DFT results

reaction Al(CH3CH(CH2)CH3)(Me-amd)* → Al(CH3CH(CH2)CH3)* + Me-amd* on Al-terminated RuAl(100), Me-amd: N,N'-dimethylacetamidinate by harmonic transition-state theory on r2SCAN+rVV10//rev-vdW-DF2 (remark: the same calculation in rev-vdW-DF2 missed its lab check on barriers) -> log10(kf/s⁻¹) at 200 °C 6.2, log10(kf/s⁻¹) at 300 °C 7.6, log10(kf/s⁻¹) at 400 °C 8.6
α-GaN, Be interstitial defect, in the lowest form on its migration path by DFT-PBEsol (remark: a rival form or path lies close; not checked against measurements) -> algebraically smallest eigenvalue of Pij, the elastic dipole tensor, in the +2 charge state with EF at the valence-band edge (positive if the crystal expands) 8.7 eV, intermediate principal double-force moment of the defect (elastic dipole, positive = expansive), charge +2, Fermi level at the top of the valence band 9.1 eV, highest principal component of the elastic dipole tensor, P_max (charge state +2, Fermi level at the valence band maximum, positive for expansion of the host) 9.1 eV
elementary step CH2C(CH)CH2* + O* → CH2C(C)CH2* + OH* on Ru(10-15) by optB88-vdW//rev-vdW-DF2 (remark: not checked against measurements) -> reaction energy with each species adsorbed separately -0.42 eV
the gas-phase dissociation PMe2(NHtBu) → PMe(NHtBu) + CH3 by PBE0-D3(BJ)//ωB97X-D3(BJ) (remark: not checked against measurements) -> dissociation energy at 0 K 2.85 eV
gas-phase electron-impact dissociative ionization AuCl(CO) + e⁻ → CO⁺ + AuCl + 2e⁻ by ωB97M-V//ωB97X-D3(BJ) (remark: not checked against measurements) -> thermochemical threshold at 0 K 16.36 eV
InGaZnO4 (amorphous, low density, 4.75 g/cm³), In atom (bonded to 5 O; 3.79 Å from the defect) at an O vacancy (charge +2; the missing O was bonded to 2 In and 1 Ga; nearest metals Ga at 1.7 Å, In at 2.5 Å, In at 2.7 Å, Zn at 3.1 Å and In at 3.4 Å) by LAK on r2SCAN geometries (remark: such values missed their lab check, which had only other elements; a learned potential made the glass) -> ¹¹⁵In C_Q 196 MHz
reaction Ir(MeCp)(chd)(g) + 63/2 O3(g) → Ir(s) + 12 CO2(g) + 63/2 O2(g) + 15/2 H2O(g), chd: 1,3-cyclohexadiene by RPBE//rev-vdW-DF2 (remark: this method missed its lab check, putting depositions too far uphill) -> ZPE-uncorrected reaction energy (electronic energies only) -111.78 eV, Gibbs free energy of reaction at 200 °C and 1 bar partial pressure of each gas -124.10 eV, Gibbs free energy of reaction at 300 °C and 1 bar partial pressure of each gas -126.79 eV, Gibbs free energy of reaction at 400 °C and 1 bar partial pressure of each gas -129.41 eV
MoH2_ads → MoH_ads + H_ads on silicon-terminated Mo5Si3(110) by r2SCAN+rVV10//rev-vdW-DF2 (remark: this method puts whole depositions too far uphill) -> reaction energy with each species adsorbed separately -0.09 eV